SnTi2Hf2S10, point defect Te(S) (next to 1 Sn and 2 Ti) in a sheet, on 1 of 30 sublattice sites
functional: r2SCAN+rVV10
ΔE_sub: 1.03 eV

monoclinic Ge3SiC4 (#6)
functional: optB88-vdW
DOS within ~0.4 eV of EF: 0.234 states/eV per atom

Mg2Si (Pnma), Cu substituting for Mg (12-fold site), 1 in 16
functional: DFT (r2SCAN)
DOS within ~0.4 eV of EF: 0.216 states/eV per atom

(010)-oriented monoclinic Cu2MgSiSe3Te surface (#8), film thickness 12.2 Å
functional: HISS
calculated Eg: 2.91 eV

phi-In2Ag, point defect Al(Ag), on 1 of 8 sublattice sites
functional: r2SCAN+rVV10
ΔE_sub: 0.24 eV

tetragonal CuNpPO (#129)
functional: DFT (LDA)
DOS within ~0.4 eV of EF: 1.283 states/eV per atom
spin polarization ratio near the Fermi energy: 93.26 %
maximum local spin moment: 2.660 Bohr magnetons

Ba3Sb2P (P-62m)
functional: DFT (r2SCAN)
calculated largest gap near EF: 0.531 eV
calculated occupied-unoccupied gap: 0.531 eV

(11-20)-oriented trigonal AlCu3 surface (#156), film thickness 6.6 Å
functional: hybrid DFT (HSE06)
remark: doubtful: it includes the strain energy of another functional's geometry
surface formation energy: 1.27 J m⁻²

cubic Sr2NH (#227)
functional: DFT (LDA)
longitudinal wave speed cL in a polycrystal: 4.910 km/s
polycrystalline shear wave velocity: 2.993 km/s
ΘD (elastic): 372.8 K

cubic MgTe (#216), point defect Cl(Te), on 1 of 16 sublattice sites
functional: PET-OMat-S (machine-learned potential)
ΔE_sub: -0.25 eV

orthorhombic Zr2Sr3BaS4Te4 (#38)
functional: DFT (PBEsol)
formation energy per atom: -1.67 eV per atom

(110)-oriented tetragonal PtRh2Ir surface (#123), film thickness 7.6 Å
functional: r2SCAN+SOC
surface formation energy: 2.67 J m⁻²

orthorhombic SnHfS4 (#26), freestanding sheet, 3L
functional: TASK
ionization potential: 7.08 eV

(100)-oriented tetragonal Nb2ScSi2 surface (#127), film thickness 13.7 Å
functional: r2SCAN+D3(BJ)-ATM
DOS within ~0.2 eV of EF: 0.672 states/eV per atom

trigonal SnTaHfSe6 (#156), Ta-site vanadium, on 1 of 4 sublattice sites
functional: r2SCAN+D3(BJ)
net spin magnetization integrated over the cell: 2.831 Bohr magnetons
maximum local spin moment: 2.137 Bohr magnetons

TiNbVSn (F-43m), (110) surface, 6.8 Å film
functional: DFT (PBEsol)
DOS within ~0.2 eV of EF: 1.071 states/eV per atom
spin polarization ratio near the Fermi energy: 4.16 %
maximum local spin moment: 1.261 Bohr magnetons